With HSE06 on r²SCAN geometries, we obtain for a Zn atom (bonded to 4 O at 1.90 to 2.11 Å) in amorphous InGaZnO4 (cooled at 3 K/ps) (defect-free, quenched sample 1) (remark: such values missed their lab check; a learned potential made the glass) a quadrupole coupling C_Q of ⁶⁷Zn of 25.9 MHz.